{"formula": "ordered Si0.5Ge0.5", "sg": "C2/c, no. 15", "xc": "GFN1-xTB (tight binding)", "volume [Å³/atom]": 23.1}
{"formula": "ordered Ge0.2Si0.8C", "sg": "I-4, no. 82", "case": "under uniaxial strain of -1% in the [110] direction", "xc": "GFN1-xTB (tight binding)", "calculated smallest direct gap [eV]": 2.432}